Calculated properties

At the LDA level, the (111) surface of L12 TiAl3 (space group Pm-3m) (11.4 Å film) (remark: doubtful: it includes the strain energy of another functional's geometry) shows a surface formation energy of 1.2 J m⁻².
According to rMS-RPBEl, a sheet of MgSnAt4 has an electron affinity (EA) of 3.3 eV.
According to PBEsol, a neutral Al-site vacancy (V<sub>Al</sub>) (4-fold site) in trigonal NiZn<sub>2</sub>Al<sub>6</sub> (space group P31m) (cell size N<sub>atoms</sub> = 27) has a density of states within about 0.4 eV of the Fermi energy of 0.378 states/eV per atom.
At the rVV10 level, a free-standing 2D crystal of monoclinic YClBr<sub>2</sub> (space group C2/m) (5 layers thick) shows a cleaving energy of 0.2 J m⁻².
At the vdW-DF-cx level, Se substituting for Te in Pd2MnTe4 (space group I41/amd) (1 in 16) (remark: doubtful: it includes the strain energy of another functional's geometry) shows a substitution energy E<sub>sub</sub> of -0.2 eV.
According to MACE-MPA-0 (machine-learned potential), the (001) surface of Cu4ZrS4 (space group I-42m) (10.7 Å film) has a surface formation energy of 0.3 J m⁻².
According to HSE06, the (100) surface of Cs2CuAuCl2Br4 (space group I4/mmm) (11.2 Å film) has an electron affinity (EA) of 4.9 eV.
According to r2SCAN, Zn at the As position (Zn<sub>As</sub>) in rhombohedral KNa<sub>2</sub>AsI<sub>6</sub> (space group R3) (site fraction 1/4) has a calculated largest gap near E<sub>F</sub> of 2.739 eV and a calculated electronic gap between occupied and empty levels of 0.000 eV.
At the HSE03 level, rhombohedral Co<sub>3</sub>Ni(11-20) surface (space group R-3m) (6.1 Å thick film) shows a calculated VBM–CBM gap of 0.0 eV.
At the r2SCAN level, a neutral O vacancy (next to 2 Fe) in Sr3Fe2SnO9 (space group P-3) (45-atom cell) shows a density of states within about 0.4 eV of the Fermi energy of 0.051 states/eV per atom, a near-E<sub>F</sub> spin polarization of 82.55 %, a net spin magnetization integrated over the cell of 26 Bohr magnetons and a largest atomic spin magnetic moment of 3.642 Bohr magnetons.
At the optB86b-vdW level, the (110) surface of WMoSi2 (space group P4mm) (6.7 Å film) (remark: doubtful) shows a density of states within about 0.2 eV of the Fermi energy of 0.591 states/eV per atom.
At the mBEEF level, monoclinic PbGe<sub>2</sub>Br<sub>6</sub> (space group C2/m) (remark: doubtful: it includes the strain energy of another functional's geometry) shows a formation energy of -0.8 eV per atom.
At the PBEsol level, cubic MgYScAl (space group F-43m) (remark: without LO-TO splitting) shows a highest-frequency Γ mode without LO–TO splitting of 259 cm-1.
At the PBEsol level, AuBe5-type GdCu<sub>5</sub> shows a unit cell dimension a of 6.958 angstrom. Experiment gives it a = 7.06 Å (AuBe5 type).
At the r2SCAN level, Au at the Cu position (Au<sub>Cu</sub>) in rhombohedral Nb<sub>3</sub>Mo<sub>3</sub>CuAl (space group R3) (site fraction 1/4) shows a unit cell dimension a of 7.146 angstrom, a cell parameter along the c axis of 8.709 angstrom, an average distance from the dopant site to its 12 nearest neighbors of 2.870 angstrom and a per-atom volume change ΔV/V<sub>0</sub> of 0.949 %.
According to r2SCAN, the (11-20) surface of MgZnSSe (space group R3m) (6.0 Å film) has a surface formation energy of 0.6 J m⁻².